Crystal	Case	Theory	WF [eV]
titanium monosilicide	(010) surface slab, about 8 Å thick, with zirconium in place of the outermost titanium	DFT (PBEsol)	3.38